formula  symmetry  system  theory  result
TiSrN<sub>2</sub>O<sub>8</sub>  C2/c  -3.6% (100) biaxial strain  DFT (r2SCAN)  calculated energy gap 2.57 eV
Sn<sub>4</sub>Ge<sub>10</sub>SiC  P1  -1.5% (001) biaxial strain  hybrid DFT (HSE06)  calculated min. direct gap 0.196 eV